DFT results

TiSiN2O (Cc, No. 9), (010) surface plane, 5.8 Å thick layer | DFT-PBEsol | γ_surf 1.59 J m-2
gold (Au) (Fm-3m, No. 225), (001) surface plane, 4.2 Å thick layer | EAM (force field) | γ_surf 1.47 J m-2; vs experiment: Au (Fm-3m): mean surface energy = 1.4 J/m² (solid-vapor)
BiSi2NbO8 (I-4m2, No. 119), (100) surface plane, 10.3 Å thick layer | DFT-PBE | γ_surf 0.35 J m-2
γ-CuTi, (001) surface plane, 11.8 Å thick layer | BLYP (remark: doubtful: it includes the strain energy of another functional's geometry) | γ_surf 2.08 J m-2
froodite (PdBi2), (010) surface plane, 6.5 Å thick layer | PET-OMAD-S (machine-learned potential) | γ_surf 0.61 J m-2
Ge3C (R3m, No. 160), (11-20) surface plane, 7.3 Å thick layer | DFT-PBE | γ_surf 0.57 J m-2
MoWN (I41md, No. 109), (110) surface plane, 7.5 Å thick layer | DFT-PBEsol | γ_surf 3.02 J m-2
Co2Zr2PSb (R3m, No. 160), (11-20) surface plane, 4.2 Å thick layer | SevenNet-l3i5 (machine-learned potential) | γ_surf 1.47 J m-2
HfTiCSi (Pmn21), (100) surface, 6.1 Å film | DFT-PBEsol | γ_surf 2.45 J m-2
cadmium (Cd) (Fm-3m, No. 225), (111) surface plane, 12.6 Å thick layer | PET-OMat-S (machine-learned potential) | γ_surf 0.32 J m-2; vs experiment: Cd (phase not stated): mean surface energy = 0.67 J/m² (573 K)
BeLiP (P4/nmm, No. 129), (100) surface plane, 7.2 Å thick layer | SevenNet-l3i5+D3(BJ) (machine-learned potential) | γ_surf 1.16 J m-2
WHfO4 (Cmmm, No. 65), (010) surface plane, 3.5 Å thick layer | DFT-PBE (remark: doubtful: it includes the strain energy of another functional's geometry) | γ_surf 1.16 J m-2
LuCsS2 (R-3m, No. 166), (11-20) surface plane, 6.0 Å thick layer | DFT (r2SCAN) | γ_surf 0.66 J m-2
SnGe4Se2Te3 (Cm), (010) surface, 4.1 Å film | rSCAN (remark: doubtful: it includes the strain energy of another functional's geometry) | γ_surf 0.15 J m-2
C54 titanium disilicide, (100) surface plane, 7.1 Å thick layer | DFT-PBEsol | γ_surf 2.35 J m-2
WTi2Ge6 (C222, No. 21), (001) surface plane, 13.4 Å thick layer | DFT-PBEsol | γ_surf 1.69 J m-2
NiFeB2 (P21/m, No. 11), (010) surface plane, 9.1 Å thick layer | PET-OMat-S (machine-learned potential) | γ_surf 2.81 J m-2
Ga3NO3 (P63/m, No. 176), (0001) surface plane, 4.7 Å thick layer | SevenNet-0 (machine-learned potential) | γ_surf 1.08 J m-2
TiHfSr2O6 (I4/m, No. 87), (100) surface plane, 11.2 Å thick layer | DFT-PBE (remark: doubtful: it includes the strain energy of another functional's geometry) | γ_surf 1.11 J m-2
PtTe (R-3m, No. 166), (10-11) surface plane, 10.1 Å thick layer | DFT-PBEsol | γ_surf 0.89 J m-2
ilmenite-type nickel titanate, (0001) surface plane, 13.6 Å thick layer | DFT-PBEsol (remark: not the ground state) | γ_surf 1.52 J m-2
Mo4Nb3 (C2/m, No. 12), (001) surface plane, 7.1 Å thick layer | r2SCAN+rVV10 (remark: doubtful: it includes the strain energy of another functional's geometry) | γ_surf 3.37 J m-2
Ga2PAs (Pmc21), (110) surface, 3.4 Å film | PW91 (remark: doubtful: it includes the strain energy of another functional's geometry) | γ_surf 0.44 J m-2
AlCd (R-3m, No. 166), (10-10) surface plane, 6.0 Å thick layer | PET-MAD-S 1.6 (machine-learned potential) | γ_surf 0.65 J m-2